Calculated properties

r2SCAN predicts that CaY2Cu4Ga2 [C2/m] has a colour parameter L* of 83, an a* value of -2, a color parameter b* of 12 and a C* (CIELAB color) of 13.
r2SCAN+rVV10 predicts that TlErMgBr6 [P-31c] has an in-plane (ab) hole effective mass of 1.1 mₑ and a m$_{h}$* (∥ c) of 0.64 mₑ.
r2SCAN gives TlAgHgF$_{6}$ (thallium silver mercury fluoride) [P4$_{2}$nm] a shortest Tl–F bond length of 2.16 Å, a shortest Hg–F bond length of 2.26 Å and a shortest Ag–F bond length of 2.34 Å.
r2SCAN gives intermetallic LaCoIr$_{2}$Al$_{4}$ [R-3m] a density of states at the Fermi energy including spin-orbit interaction of 0.38 per eV per atom and a cohesive energy with SOC of 5.24 eV/atom.
r2SCAN+rVV10 gives Tl$_{5}$At$_{2}$Br$_{3}$ [C2/m] a mean net atomic charge of Tl from Bader analysis of 0.61 e, a mean net atomic charge of At from Bader analysis of -0.53 e and a mean net atomic charge of Br from Bader analysis of -0.66 e.
r2SCAN predicts that intermetallic Pd$_{6}$CuAg [P4/mmm] has a shortest Pd–Cu bond length of 2.70 Å, a shortest Pd–Pd distance of 2.70 Å and a shortest Pd–Ag bond length of 2.75 Å.
r2SCAN+U shifted to the HSE06 gap predicts that Cs3Zn2CoF9 [R-3m] has a long-wavelength limit of the optical refractive index n$_{∞}$ of 1.56, a clamped-ion dielectric permittivity ε(∞) of 2.42, a RI at 589 nm of 1.57, a double refraction at long wavelengths of 0.006, a birefringence at 589 nm of 0.006 and a V-number of 76.
r2SCAN+U predicts that PbCrNbO$_{6}$ (lead chromium niobium oxide) [P-31c] has a shortest Cr–O bond length of 1.98 Å, a shortest Nb–O bond length of 1.98 Å and a shortest Pb–O bond length of 2.20 Å.
r2SCAN gives intermetallic BaIn$_{4}$Sn$_{3}$ [P4/mmm] a V/N of 30.9 A^3/atom.
r2SCAN predicts that intermetallic YZr$_{3}$ [P6$_{3}$/mmc] has a real part of the relative permittivity at 633 nm of -4.8 and a dielectric loss factor ε″ at 633 nm wavelength of 27.
r2SCAN+rVV10 shifted to the HSE06 gap predicts that MgSe [R-3m] has an absorption threshold for vertical transitions at α = 1 μm⁻¹ of 3.54 eV, a theoretical blueshift of the absorption onset from the bandgap of 0.20 eV, an absorption threshold for vertical transitions at α = 10 μm⁻¹ of 4.62 eV, an α$_{direct}$ at λ = 589 nm of 0.00 per μm and an ideal solar cell efficiency η (thickness L = 0.5 μm, direct absorption) of 1.0 %.
r2SCAN predicts that Sc$_{4}$AsTe$_{3}$ [I4/mmm] has a ρ × λ (worst axis) of 60.4 ×10⁻¹⁶ Ω m².
r2SCAN predicts that DyPtSi (dysprosium platinum silicide) [Pnma] has an incompressibility of 142 GPa.
r2SCAN+rVV10 predicts that Sb$_{4}$Te$_{2}$Se [R-3m] has a mean net atomic charge of Sb from Bader analysis of 0.37 e, a mean net atomic charge of Te from Bader analysis of -0.36 e and a mean net atomic charge of Se from Bader analysis of -0.74 e.
r2SCAN gives intermetallic Sc$_{3}$TiCo$_{2}$ [Cmcm] a mean net atomic charge of Sc from Bader analysis of 1.22 e, a mean net atomic charge of Ti from Bader analysis of 0.73 e and a mean net atomic charge of Co from Bader analysis of -2.19 e.
r2SCAN gives CaNiCuP2 [I-4m2] an elastic tensor component C$_{11}$ of 219 GPa, an elastic tensor component C$_{12}$ of 50.6 GPa, an elastic tensor component C$_{13}$ of 73.8 GPa, an elastic tensor component C$_{33}$ of 215 GPa, an elastic tensor component C$_{44}$ of 92.2 GPa and an elastic tensor component C$_{66}$ of 46.7 GPa.
r2SCAN gives Ca$_{2}$CrN$_{2}$ (calcium chromium nitride) [C2/m] an elastic tensor component C$_{11}$ of 162 GPa, an elastic tensor component C$_{12}$ of 49.1 GPa, an elastic tensor component C$_{13}$ of 46.9 GPa, an elastic tensor component C$_{22}$ of 181 GPa, an elastic tensor component C$_{23}$ of 50.9 GPa and an elastic tensor component C$_{33}$ of 159 GPa.
r2SCAN gives Rb2PbPuO6 [R-3m] an E$_{f}$ of -1.99 eV/atom.
r2SCAN gives intermetallic GdBe$_{13}$ [Fm-3c] a shortest Be–Be distance of 2.14 Å and a shortest Gd–Be bond length of 3.01 Å.
r2SCAN gives Zr$_{6}$C$_{4}$As [Cmcm] a plasma frequency ω$_{p}$ of 2.50 eV, a Fermi velocity v$_{F}$ (rms) of 4.57 ×10⁵ m/s, a ρ·λ of 37.3 ×10⁻¹⁶ Ω m², a smallest intraband plasma frequency of 1.44 eV, a highest plasma frequency ω$_{p}$ in any direction of 2.91 eV and a best-axis ρλ of 27.0 ×10⁻¹⁶ Ω m².
r2SCAN+rVV10 shifted to the HSE06 gap predicts that chalcopyrite ZnGeSb$_{2}$ has an index of refraction at 589 nm for light polarized perpendicular to the c-axis of 4.19 and an index of refraction for c-polarized light (589 nm) of 3.58.
r2SCAN predicts that Pd$_{8}$Al$_{2}$S (palladium aluminum sulfide) [C2/m] has a magnitude of the S quadrupole coupling constant of 1.64 MHz and a highest nuclear quadrupole resonance frequency of sulfur of 0.828 MHz.
r2SCAN predicts that NbCo$_{2}$B$_{2}$ (niobium cobalt boride) [I4/mmm] has a g(E$_{F}$) of 0.54 per eV per atom.
r2SCAN gives Ta2Ru5CuB2 [P4/mbm] a V/N of 12.6 A^3/atom.
HSE06 gives CsLi$_{2}$As (cesium lithium arsenide) [Pmmn] a theoretical band gap of 1.42 eV.
r2SCAN predicts that intermetallic Rh$_{2}$IrZn [Cm] has an interband contribution to ε$_{2}$ at 3 eV of 18 and an interband contribution to ε$_{2}$ at 5 eV of 6.1.
r2SCAN gives the 121Sb Mössbauer effect in Ta$_{5}$Ru$_{6}$Sb (tantalum ruthenium antimonide) [Immm] a Sb isomer shift relative to InSb of 3.51 mm/s, a Sb quadrupole interaction eQV_zz of 2.16 mm/s, an electric field gradient V$_{zz}$ at Sb of -4.92 ×10²¹ V/m² and a η$_{Q}$(Sb) of 0.43.
r2SCAN predicts that intermetallic Ca$_{2}$InGa$_{6}$ [P-3m1] has a 3d-projected local density of states at the Fermi level per eV per calcium atom of 0.30, a 5s-projected local density of states at the Fermi level per eV per indium atom of 0.034, a 5p-projected local density of states at the Fermi level per eV per indium atom of 0.15, a 4s-projected local density of states at the Fermi level per eV per gallium atom of 0.070 and a 4p-projected local density of states at the Fermi level per eV per gallium atom of 0.28.
r2SCAN gives ScZrGe$_{2}$ (scandium zirconium germanide) [Amm2] an unscreened Drude ħω_p of 3.35 eV, a minimum unscreened plasma energy over polarizations of 2.27 eV, an energy of the lowest-lying plasmon of 17.12 eV, an absorptance averaged over the solar spectrum in the opaque limit of 49 %, a T$_{lum}$ (film thickness 10 nm) of 26 % and a width of the hyperbolic region of 0.00 eV.
r2SCAN gives SrIr$_{2}$P$_{2}$ (strontium iridium phosphide) [C2/c] a shortest Ir–P bond length of 2.27 Å and a shortest Sr–P bond length of 3.11 Å.
r2SCAN predicts that RaCa$_{6}$O(PO$_{4}$)$_{4}$ [R-3m] has a shortest P–O bond length of 1.53 Å, a shortest Ca–O bond length of 2.36 Å and a shortest Ra–O bond length of 2.84 Å.
r2SCAN gives Rb$_{3}$Na$_{2}$InF$_{9}$ (rubidium sodium indium fluoride) [P-3m1] a shortest In–F bond length of 2.07 Å, a shortest Na–F bond length of 2.20 Å and a shortest Rb–F bond length of 3.03 Å.